[HSE12s] Ti2WAl5 (Pmmm): calculated band gap = 0.00 eV
[r2SCAN meta-GGA] Ag2GaAl2 (P-3m1), on the lattice of Pd2GaAl2: DOS near EF (about ±0.2 eV) = 0.264 states/eV per atom, ħω_p (directional average) = 6.612 eV, unscreened plasma energy in the basal plane = 7.066 eV, c-axis unscreened plasma energy = 5.594 eV, bulk resistivity × MFP, directional mean = 12.47 10⁻¹⁶ Ω m², ρλ figure of merit for basal-plane transport = 11.14 10⁻¹⁶ Ω m²
[PET-MAD-S 1.6 (machine-learned potential)] O8PSc2V (I-4m2, tetragonal): volume = 11.1 A^3/atom
[mTASK] BaS6Sn2Sr (Amm2, orthorhombic): hole eff. mass (directional harmonic avg.) = 0.774 mₑ
[PET-OMat-S (machine-learned potential)] NiPt3Ta6 (Amm2, orthorhombic), (100)-plane biaxial strain: +1.5% (remark: without LO-TO splitting): maximum zone-center phonon frequency (no LO-TO splitting) = 174 cm-1
[HISS] NiPdSn (P4/nmm, tetragonal) (remark: without LO-TO splitting): maximum zone-center phonon frequency (no LO-TO splitting) = 249 cm-1
[r2SCAN meta-GGA] CHf6NO (P312, trigonal), -3% [1-100] uniaxial strain (remark: without LO-TO splitting): maximum zone-center phonon frequency (no LO-TO splitting) = 621 cm-1
[r2SCAN+D3(BJ)] CoAsO4 (C2/m), at 6 GPa: lowest q = 0 optical phonon frequency ν_opt (minus sign if imaginary) = 242.4 cm-1
[r2SCAN0] AgCl3Mg (R-3, rhombohedral), (0001)-plane biaxial strain: +1.5%: calculated lowest direct band-gap energy E_dir = 5.757 eV
[PET-OMat-S (machine-learned potential)] CCuNb2S2 (P3m1, trigonal), under biaxial strain of -1.5% in the (11-20) plane, other dimensions fixed (remark: without LO-TO splitting): maximum zone-center phonon frequency (no LO-TO splitting) = 619 cm-1
[r2SCAN+rVV10] CrCuTe4 (P2/m, monoclinic), (100)-plane biaxial strain: +3%: magnetic moment = 0.49 Bohr magnetons per atom
[DFT (PBEsol)] AlO3PSr3 (P6_3/mmc, hexagonal): elastic stiffness c33 = 80.92 GPa, elastic stiffness c44 = 17.06 GPa, Poisson's ratio from the Hill-averaged bulk and shear moduli = 0.257, polycrystalline longitudinal sound velocity = 4.824 km/s, polycrystalline transverse sound velocity = 2.759 km/s, θD from elastic constants = 330.1 K
[DFT (PBEsol)] Al3B2Ga3P8 (R3m, rhombohedral) (remark: doubtful): mean high-frequency relative permittivity = 9.852, average lattice thermal conductivity at 300 K = 19.74 W/m-K, lattice thermal conductivity κ⊥ (normal to c) at 300 K = 23.79 W/m-K, c-axis component of the lattice thermal conductivity tensor at 300 K = 11.65 W/m-K, lattice thermal conductivity (κxx + κyy + κzz)/3 at 300 K with one isotope per element = 20.27 W/m-K, n∞ (orientational average) = 3.139
[r2SCAN meta-GGA] Y2Se3 (yttrium(III) selenide) (C2/m, monoclinic), (001)-plane biaxial strain: +1.5%: lowest q = 0 optical phonon frequency ν_opt (minus sign if imaginary) = 74.56 cm-1
[r2SCAN meta-GGA] AlIn2Ir3 (P4/mmm, tetragonal): length of lattice vector a = 3.018 Å, c-axis lattice parameter = 10.31 Å, mass density = 14.74 g/cm^3, ⟨dNN⟩ = 2.698 Å, minimum first-shell distance around Al = 2.598 Å, maximum first-shell bond length around aluminum = 2.598 Å
[DFT (PBEsol)] ZnSeF (C2): volume = 20.9 A^3/atom